First-principles data

Calculations on a short-circuited capacitor of tetragonal P4mm BaTiO<sub>3</sub>(001) with Ir-terminated IrAl(001) electrodes (16 cation planes thick, ending in TiO2 below and BaO above, CsCl-type IrAl strained to fit the film, abrupt single-domain model, polarized toward the top interface, at the interface that the polarization points toward) with r²SCAN+rVV10 (remark: not checked against measurements; the electrode is strained by up to 6.2%) yield an areal density of contacts from the film's Ba to the electrode's Ir of 31.8 per nm², a shortest length of contacts from the film's Ba to the electrode's Ir of 3.19 Å and a mean length of contacts from the film's Ba to the electrode's Ir of 4.01 Å.